- free pair of neutral beryllium and chlorine atoms, lowest electronic state found, head-on collision, by centre-of-mass energy: scalar-relativistic Hartree-Fock (remark: not checked against measurements) distance of closest approach (at 1 eV) 1.338 Å, distance of closest approach (at 3 eV) 1.278 Å, distance of closest approach (at 10 eV) 1.144 Å, distance of closest approach (at 30 eV) 0.950 Å, distance of closest approach (at 100 eV) 0.662 Å, distance of closest approach (at 300 eV) 0.4425 Å
- near-interfacial V_O in an amorphous HfO2/InGaZn4O7 bilayer, both layers amorphous, 6.7 Å into the amorphous InGaZn4O7 from interface 1, at a site bonded to 2 Ga + 1 Zn: HSE06 hybrid DFT (remark: one site in one model) net spin moment (charge state +2) 0.00 μB, shortest distance across the vacancy, Ga-Ga (charge state +2) 3.29 Å
- clean (001) face of TiSi2 in the C54 structure, C atom (bonded to 3 H and C; 2.5 Å above the adsorbate-free surface's top heavy atom) of intact adsorbed acetone, coverage 0.64 per nm²: PBEsol ΔSCF on r2SCAN+rVV10 geometries (remark: its lab check passed, but had no case like this; the thin slab distorts; the surface is metastable, as it has a lower form) core-level C 1s binding energy (from the Fermi level, calibrated to one measured line) 285.24 eV
- free pair of neutral sodium and potassium atoms, lowest electronic state found, classical scattering by the repulsive part of the potential, by centre-of-mass energy: scalar-relativistic MP2 (remark: not checked against measurements) momentum-transfer cross section (at 100 eV) 2.94 Å², momentum-transfer cross section (at 300 eV) 1.49 Å², momentum-transfer cross section (at 1000 eV) 0.683 Å², momentum-transfer cross section (at 3000 eV) 0.277 Å²